- ZnLu (space group Pm-3m), on the lattice of ScZn: rev-vdW-DF2 bulk elastic modulus 110 GPa
- Al2AgB6 (space group P6/mmm): PBEsol bulk elastic modulus 189 GPa
- NiTa (space group P4/nmm): HSE06 bulk elastic modulus 230 GPa
- Sn2TiHf3 (space group Fmm2): PBEsol bulk elastic modulus 119 GPa
- Al2InScN4 (space group C2/m): PBEsol bulk elastic modulus 223 GPa
- VZrHfN3 (space group P3m1): PBEsol (remark: not the ground state; doubtful) bulk elastic modulus 282 GPa
- AlNb2Sb3 (space group P-4m2): MACE-MPA-0 (machine-learned potential) bulk elastic modulus 147 GPa
- Au2TeS (space group Cmc21): r2SCAN (remark: doubtful: it relaxed to a cell whose proportions differ from the given one's by over 8%) bulk elastic modulus 31 GPa
- Cs3LaSc2S6 (space group Cm): HSE06 bulk elastic modulus 44 GPa
- Ga5PAs3Sb (space group R3m): PBEsol bulk elastic modulus 66 GPa
- AlGaInSb3 (space group Cm): PBEsol bulk elastic modulus 49 GPa
- OsYNaH6 (space group F-43m): HSE06 bulk elastic modulus 74 GPa
- TlCoSi (space group P21/m): MACE-MPA-0 (machine-learned potential) bulk elastic modulus 58 GPa
- Al2CuSe4 (space group I-42m): r2SCAN bulk elastic modulus 44 GPa
- NaTlS (space group P3m1): N12 bulk elastic modulus 12 GPa
- PdTa3 (space group Pm-3n): PBEsol bulk elastic modulus 224 GPa